Calculated properties

We ran r2SCAN with HSE06 band edges on F replacing O in Hf2MgO5 [Cmcm] (site (0, 0.05, 0.11), multiplicity 8, Wyckoff letter f) and found that its free-to-bound emission linewidth at 300 K (hole capture in charge state 0) is 0.73 eV.
We ran r2SCAN with HSE06 band edges on Zr replacing Y in YBO2Se [Cmc2_1] and found that its free-to-bound emission linewidth at 300 K (hole capture in charge state 0) is 0.45 eV.
When a vacant Ca site in Ca4GeN4 [P2_1/c] (crystallographic site 4e, x/a = 0.35, y/b = 0.66, z/c = 0.23) is calculated with r2SCAN with HSE06 band edges, the PL band width W(300 K) for electron capture by the -1 state is 0.51 eV.
When Mg replacing Na in ordered K1.25Na0.75MoO4 [P1] (1a site at (0.7, 0.36, 0.08)) is calculated with r2SCAN with HSE06 band edges (remark: further charges may be stable), the free-to-bound emission linewidth at 300 K (hole capture in charge state 0) is 0.75 eV.